InP (indium(III) phosphide), [001] axis strained uniaxially by -1.5% by DFT-HSE06 -> computed minimum direct band gap 1.447 eV [observed: unstrained InP (F-43m): band gap = 1.35 eV (300 K)]